[SOGGA] ZrSe (#129): calculated VBM–CBM gap = 0.00 eV
[BEEF-vdW] W2IrCo (#123), neutral Ir-on-W antisite defect, 32-atom cell, from the pure elements: formation energy = -0.14 eV
[r2SCAN] CaFe2SiP (I4mm), neutral Si-on-Fe antisite, 25-atom cell, from the pure elements: formation energy = 1.20 eV
[LDA] Cs2AuP (#63): ΔHf = -0.52 eV/atom
[HSE06] Ag8Cu (R-3), (0001) surface, 20.8 Å film: average DOS within approximately ±0.2 eV of the Fermi level = 0.237 states/eV per atom
[MACE-MPA-0 (machine-learned potential)] Mo2Ru3Ni(11-20) surface (#187), 5.4 Å film: surface energy per unit area = 2.64 J/m2
[HSE06+D3(BJ)] Ga6Te3Se2S (#8), neutral S-on-Se antisite defect (site 1 of 2), 36-atom cell: calculated largest energy gap near the Fermi level = 1.384 eV, calculated HOMO-LUMO energy gap ΔEHL = 1.384 eV
[PBEsol] TlCdSbCl6 (#149), neutral interstitial H atom, 27-atom cell, from the pure elements: formation energy = 1.48 eV
[PET-OMat-S (machine-learned potential)] Pb2CdS2Se (#139), Bi incorporated on the Pb sublattice, 1 in 10: substitution energy E_sub = 0.57 eV
[LDA] BaMgIn3, film with its surfaces parallel to the (100) planes, about 7 Å thick, with Al for the outermost In: average DOS within approximately ±0.2 eV of the Fermi level = 0.678 states/eV per atom
[PBEsol] Y2CoPdC (#123), Cd incorporated on the Pd sublattice, 1 in 6: average DOS within approximately ±0.4 eV of the Fermi level = 0.484 states/eV per atom
[PBEsol] Co4ZnGa3 (P4/mmm), (110) surface, 10.0 Å film: mean distance to the closest neighbouring atom = 2.410 Å, vertical distance between the film's topmost and bottommost nuclei = 8.400 Å, shortest nearest-neighbor distance = 2.342 Å
[mTASK] YPdZn4 (#216), Fe incorporated on the Pd sublattice, 1 in 4: average DOS within approximately ±0.4 eV of the Fermi level = 0.347 states/eV per atom, near-EF spin polarization = 2.79 %, total spin magnetic moment of the cell = 1.228 Bohr magnetons, maximum local spin moment = 3.019 Bohr magnetons
[PBEsol] TiBiSe2(11-20) surface (#187), 3.5 Å film: average DOS within approximately ±0.2 eV of the Fermi level = 0.532 states/eV per atom, maximum local spin moment = 0.306 Bohr magnetons
[r²SCAN-L] Pd6CdGa (P-6m2) (remark: doubtful: the cell and its end members may not have kept one structure): ΔE_mix vs. P63/mmc Pd3Cd and P63/mmc Pd3Ga = 17.58 meV/atom
[PBEsol] Ta2WB2(100) surface (#127), 15.2 Å film: average DOS within approximately ±0.2 eV of the Fermi level = 0.412 states/eV per atom